Computed values

Sc2SnO4 [Pnma, no. 62] / r2SCAN / magnetic moment per atom: 0.00 μB per atom
Li6BeO4 [C2/c, no. 15] / r2SCAN / magnetic moment per atom: 0.00 μB per atom
C11b NbSi2 / r2SCAN / magnetic moment per atom: 0.00 μB per atom
Pd5Cu2In2 [Cmmm, no. 65] / r2SCAN / magnetic moment per atom: 0.00 μB per atom
LiScIrSb [F-43m, no. 216] / r2SCAN / magnetic moment per atom: 0.00 μB per atom
MnPtO4 [P2/m, no. 10] / r2SCAN+U (remark: the magnetic order is undecided) / magnetic moment per atom: 0.52 μB per atom
Fe2Ni [Cmcm] / r2SCAN / magnetic moment per atom: 2.19 μB per atom
La2C2N [I4_1/amd, no. 141] / r2SCAN / magnetic moment per atom: 0.00 μB per atom
CdZnSe2 [P-4m2, no. 115] / HSE06 / magnetic moment per atom: 0.00 μB per atom
KAuBiBr [C2/m, no. 12] / optB86b-vdW / magnetic moment per atom: 0.00 μB per atom
Si7Se12S2 [Ibam, no. 72] / HSE06 / magnetic moment per atom: 0.00 μB per atom
MnFe2Co [F-43m, no. 216] / r2SCAN / magnetic moment per atom: 2.63 μB per atom
VOF [I4/m] / r2SCAN+U / magnetic moment per atom: 0.67 μB per atom
Bi10Ti12O39 [P3, no. 143] / r2SCANh / magnetic moment per atom: 0.00 μB per atom
Cs2BaPbV2O8 [P21] / r2SCAN / magnetic moment per atom: 0.00 μB per atom
As2Se [C2/m] / rev-vdW-DF2 / magnetic moment per atom: 0.00 μB per atom
Sc4AsSe3 [P6_3/mmc, no. 194] / r2SCAN / magnetic moment per atom: 0.00 μB per atom
LiMoOBr2F3 [P-1, no. 2] / rev-vdW-DF2 / magnetic moment per atom: 0.00 μB per atom
BaHf(BO3)2 [R-3] / r2SCAN0 / magnetic moment per atom: 0.00 μB per atom
V2WO6 [P-31m, no. 162] / r2SCAN+U (remark: the magnetic order is undecided) / magnetic moment per atom: 0.00 μB per atom
Hf2TiSnB4 [R-3m, no. 166] / PBEsol / magnetic moment per atom: 0.00 μB per atom
LaCuOS [P4/nmm, no. 129] / r2SCAN / magnetic moment per atom: 0.00 μB per atom
Li2HgSiSe4 [Pmn2_1, no. 31] / r2SCAN+rVV10 / magnetic moment per atom: 0.00 μB per atom
(OF2)(SF6) [P1, no. 1] / HSE06+D3 / magnetic moment per atom: 0.00 μB per atom